Simulation summary

When HgAl₂Se₂Te₂ (space group C2, No. 5) is calculated with r2SCAN+rVV10, the mean atomic volume is 28.9 A^3/atom.
When TaAl₄ (space group R3̄m, No. 166) is calculated with optB88-vdW, the mean atomic volume is 17.1 A^3/atom.
When Ti3CuRh2 (space group P4/mmm) is calculated with PET-OMat-S (machine-learned potential), the mean atomic volume is 14.8 A^3/atom.
When Ba2I3Br (space group P-4m2) is calculated with r2SCAN+D3(BJ), the mean atomic volume is 44.8 A^3/atom.